With rev-vdW-DF2//r²SCAN+rVV10, we obtain for (cyclopentadienyl)tris(dimethylamido)hafnium adsorbed on a full inhibitor layer of trimethoxy(propyl)silane (bound by Si(nPr)(OMe)3 → SiC6H15O3* + ½ H2; 1.9 per nm²), less one molecule per cell, on clean (0001) facet of Ru (slab cell with a surface area of 1.57 nm²) (remark: not checked against measurements) a molecular ΔE_ads (negative for binding) of -1.70 eV.
With r²SCAN+rVV10, we obtain for SiH2I2 adsorbed on clean (110) facet of W (slab cell with a surface area of 1.13 nm²) (remark: a lower, reacted state exists) a molecular ΔE_ads (negative for binding) of -3.79 eV.
Calculations on H2 adsorbed on a full inhibitor layer of hexafluoroacetylacetone (enol) (bound by Hhfac + NH2* → C5HO2F6* + NH3; 1.7 per nm²) on NH2/NH-terminated amorphous Si3N4 (4.3 NH2/nm², 4.3 NH/nm²) (slab cell with a surface area of 1.16 nm²) with HSE06-D3(BJ)//r²SCAN+rVV10 (remark: r2SCAN+rVV10 missed its lab check on layers' densities and losses; one patch of a glass that a learned potential made; the slab has a lower form) yield a molecular ΔE_ads (negative for binding) of -0.06 eV.
With ωB97M-V//r²SCAN+rVV10, we obtain for bis(ethylcyclopentadienyl)ruthenium adsorbed on a full inhibitor layer of butanethiol (bound by BuSH + OH* → C4H9S* + H2O; 3.3 per nm²) on OH-terminated amorphous HfO2 (6.7 OH nm⁻²) (slab cell with a surface area of 1.19 nm²) (remark: not checked against measurements; one patch of a glass that a learned potential made) a molecular ΔE_ads (negative for binding) of -0.96 eV.
Calculations on tetrakis(dimethylamido)hafnium adsorbed on a full inhibitor layer of acetic acid (bound by AcOH + OH* → C2H3O2* + H2O; 4.5 per nm²), less one molecule per cell, on hydroxylated m-ZrO2(-111) with 4.5 bridging OH/nm² (slab cell with a surface area of 1.33 nm²) with ωB97M-V//r²SCAN+rVV10 (remark: not checked against measurements) yield a molecular ΔE_ads (negative for binding) of -1.17 eV.
Calculations on bis(ethylbenzene)molybdenum adsorbed on a full inhibitor layer of trimethoxy(propyl)silane (bound by Si(nPr)(OMe)3 + H* → SiC5H13O2* + CH4O; 2.8 per nm²) on amorphous SiO2 with 4.1 OH per nm² (1.45 nm² cell) with r²SCAN+rVV10 (remark: not checked against measurements; one patch of a glass that a learned potential made; the slab has a lower form) yield a molecular ΔE_ads (negative for binding) of -0.72 eV.
Calculations on (2,4-dimethylpentadienyl)(ethylcyclopentadienyl)ruthenium adsorbed on Cu2O(100) model of the Cu native oxide, with 5.6 bridging OH sites per nm² (slab cell with a surface area of 1.43 nm²) with optB88-vdW//r²SCAN+rVV10 (remark: not checked against measurements; crowded by its periodic images) yield a molecular ΔE_ads (negative for binding) of -1.18 eV.
Calculations on MoCl5 adsorbed on a full inhibitor layer of benzotriazole (bound by benzotriazole → C6H4N3* + ½ H2; 5.0 per nm²) on TiN (100), bare (slab cell with a surface area of 1.78 nm²) with optB88-vdW//r²SCAN+rVV10 (remark: not checked against measurements; its electronic state is in doubt; the adsorbed precursor is ionized, so this holds only at about one per cell) yield a molecular ΔE_ads (negative for binding) of -1.20 eV.
With r²SCAN+rVV10, we obtain for MoOCl4 adsorbed on clean (111) facet of Cu (slab cell with a surface area of 0.88 nm²) a molecular ΔE_ads (negative for binding) of -3.01 eV.
Calculations on Mo(CO)6 adsorbed on a full inhibitor layer of trichloro(propyl)silane (bound by Si(nPr)Cl3 + H* → SiC3H7Cl2* + HCl; 2.7 per nm²) on amorphous Al2O3 with 7.2 OH per nm² (1.11 nm² cell) with ωB97M-V//r²SCAN+rVV10 (remark: not checked against measurements; one patch of a glass that a learned potential made; the slab has a lower form) yield a molecular ΔE_ads (negative for binding) of -0.80 eV.
Calculations on bis(ethylcyclopentadienyl)ruthenium adsorbed on bare Mo(110) (1.12 nm² cell) with optB88-vdW//r²SCAN+rVV10 (remark: not checked against measurements; the adsorbed molecule has a nearly broken bond) yield a molecular ΔE_ads (negative for binding) of -2.78 eV.
Calculations on bis(ethylcyclopentadienyl)ruthenium adsorbed on OH-terminated amorphous InGaZnO4 (6.9 OH nm⁻²) (slab cell with a surface area of 1.16 nm²) with rev-vdW-DF2//r²SCAN+rVV10 (remark: not checked against measurements; crowded by its periodic images; one patch of a glass that a learned potential made; the slab has a lower form) yield a molecular ΔE_ads (negative for binding) of -1.08 eV.
Calculations on bis(ethylcyclopentadienyl)ruthenium adsorbed on a full inhibitor layer of acetylacetone (enol) (bound by Hacac → C5H7O2* + ½ H2; 2.7 per nm²), less one molecule per cell, on clean (0001) facet of Co (slab cell with a surface area of 1.47 nm²) with optB88-vdW//r²SCAN+rVV10 (remark: not checked against measurements) yield a molecular ΔE_ads (negative for binding) of -1.15 eV.
Calculations on HfCl4 adsorbed on a full inhibitor layer of aniline (bound by aniline + OH* → C6H6N* + H2O; 3.9 per nm²) on OH-terminated amorphous Ta2O5 (4.7 OH nm⁻²) (slab cell with a surface area of 1.27 nm²) with r²SCAN+rVV10 (remark: not checked against measurements; one patch of a glass that a learned potential made; the slab has a lower form) yield a molecular ΔE_ads (negative for binding) of -0.62 eV.
With r²SCAN+rVV10, we obtain for SiCl4 adsorbed on Si(100)-(2×1):Cl with one Cl per dimer atom (slab cell with a surface area of 1.18 nm²) (remark: not checked against measurements) a molecular ΔE_ads (negative for binding) of -0.28 eV.